MgCdZn2Te4 (space group Cm)
functional: MACE-MPA-0 (machine-learned potential)
bulk modulus: 40 GPa

BaLi2GeSe4 (space group I-42m)
functional: DFT (PBEsol)
bulk modulus: 36 GPa

ZnCdO2 (space group P-4m2)
functional: r2SCAN meta-GGA
bulk modulus: 127 GPa

Tl2AlInSe4 (space group I-42m)
functional: DFT (PBEsol)
bulk modulus: 32 GPa

PdNi3 (space group Pmmm)
functional: MEAM (force field)
bulk modulus: 187 GPa

K4Br3Cl (space group Im-3m)
functional: DFT (PBEsol)
bulk modulus: 19 GPa

TaNbMo2Ir4Si4 (space group Pm)
functional: SevenNet-l3i5 (machine-learned potential)
bulk modulus: 225 GPa

Ru2Cl3Br3 (space group Amm2)
functional: rVV10
bulk modulus: 22 GPa

Mg3Zn2O5 (space group C2/m)
functional: DFT (PBEsol)
bulk modulus: 171 GPa

Ru3Co4 (space group C2/m)
functional: PET-OMat-S (machine-learned potential)
bulk modulus: 177 GPa

Pb4TeSSe2 (space group I4/mmm)
functional: DFT (PBEsol)
bulk modulus: 52 GPa

Nb3VC2N2 (space group P3m1)
functional: SevenNet-l3i5 (machine-learned potential)
bulk modulus: 273 GPa

Bi2InGaO6 (space group R3)
functional: DFT (PBE)
bulk modulus: 129 GPa

VWSi4 (space group Cmmm)
functional: PET-OMAD-S (machine-learned potential)
bulk modulus: 196 GPa

cubic CdSe (space group F-43m)
functional: PET-MAD-S 1.6 (machine-learned potential)
bulk modulus: 48 GPa
lab value: CdSe (P63mc): bulk modulus 53 GPa

PtAuSn8 (space group C222)
functional: PET-MAD-S 1.6 (machine-learned potential)
bulk modulus: 54 GPa